Computed values

CdP2O6 (Pbca) / r2SCAN meta-GGA / average Cd Bader charge: 1.48 e / average P Bader charge: 3.88 e / average O Bader charge: -1.54 e
Mo₂ScTlO₈ (P3̄m1) / r2SCAN meta-GGA / average Tl Bader charge: 0.87 e / average Sc Bader charge: 2.20 e / average Mo Bader charge: 2.74 e / average O Bader charge: -1.07 e